Computed values

Task: estimate the r2SCAN+U result for CoSiF₆ (cobalt hexafluorosilicate) (R-3).
Answer: specific isochoric heat capacity cv at T = 298 K 0.744 J/(g K)